SCAN run on HfVNb2N4 (#25) (remark: doubtful: it includes the strain energy of another functional's geometry) finished: ΔH_f = -1.33 eV per atom
r2SCAN run on Pd3Au3Sn2 (Pmm2), -1.6% biaxial strain in the (001) plane finished: longest center-to-vertex distance in the Pd coordination polyhedron = 3.052 Å, relative change in the (001) interplanar spacing = 2.833 %
EAM (force field) run on MoCoAl10 (#148), under biaxial strain of +0.8% in the (0001) plane (remark: doubtful: it relaxed to a cell whose proportions differ from the given one's by over 8%) finished: volume = 16.5 A^3/atom
rev-vdW-DF2 run on GeBi3SbSe7 (#156) finished: ΔH_f = -0.34 eV per atom
r²SCAN+rVV10 run on ordered W0.5Mo0.5S0.25Se1.75 (#6), under biaxial strain of +3% in the (001) plane finished: m_e* = 0.67 m_e
rigid-ion Morse (force field) run on Li2Sr2Mg2O5 (P-3m1) finished: G_Hill = 46.81 GPa, Young's modulus E in the Hill approximation = 123.1 GPa, C11 = 152.2 GPa, C12 = 92.42 GPa, C13 = 76.05 GPa, C33 = 207.1 GPa
PBE run on OsCu3 (#123), keeping the FeCu3 lattice finished: computed band gap = 0.00 eV
MACE-MPA-0 (machine-learned potential) run on ordered Sr0.5Ca0.5ZrO3 (#225) finished: ΔH_f = -3.29 eV per atom